Compound & Space group & Functional & Remark & Result \\
\hline
AuF4 & Fdd2, #43 & r2SCAN+rVV10 & - & largest atomic magnetic moment 0.36 Bohr magnetons; magnetic polarization J 0.00 T; energy change from FM to the most stable non-FM ordering -7 meV per magnetic atom \\
V11Mn8Al5 & Cmmm, #65 & DFT-r2SCAN & the magnetic order is undecided & largest atomic magnetic moment 3.09 Bohr magnetons; magnetic polarization J 0.44 T; magnitude of the spin polarization at the Fermi level 28 % \\
InGaV2O6 & Ibca, #73 & r2SCAN+U & - & largest atomic magnetic moment 1.54 Bohr magnetons; magnetic polarization J 0.00 T; energy change from FM to the most stable non-FM ordering -4 meV per magnetic atom \\
TiAlAs2 & P3m1, #156 & r2SCAN+rVV10 & the magnetic order is undecided & largest atomic magnetic moment 0.72 Bohr magnetons; magnetic polarization J 0.00 T; magnitude of the spin polarization at the Fermi level 0.00 %; energy change from FM to the most stable non-FM ordering -3 meV per magnetic atom \\
Tc2Be17 & R-3m, #166 & DFT-r2SCAN & - & largest atomic magnetic moment 0.31 Bohr magnetons; magnetic polarization J 0.06 T; magnitude of the spin polarization at the Fermi level 29 %; energy change from FM to the most stable non-FM ordering 7 meV per magnetic atom \\
MnCrTe2 & P2/c, #13 & r2SCAN+rVV10 & - & largest atomic magnetic moment 4.34 Bohr magnetons; magnetic polarization J 0.00 T; magnitude of the spin polarization at the Fermi level 0.00 %; energy change from FM to the most stable non-FM ordering -37 meV per magnetic atom \\
CrMoF7 & C2 & r2SCAN+U+rVV10 & - & largest atomic magnetic moment 2.40 Bohr magnetons; magnetic polarization J 0.00 T; energy change from FM to the most stable non-FM ordering -6 meV per magnetic atom \\
CoZnPF & P21/c, #14 & r2SCAN+rVV10 & the magnetic order is undecided & largest atomic magnetic moment 0.28 Bohr magnetons; magnetic polarization J 0.04 T; magnitude of the spin polarization at the Fermi level 34 %; energy change from FM to the most stable non-FM ordering 0.0 meV per magnetic atom \\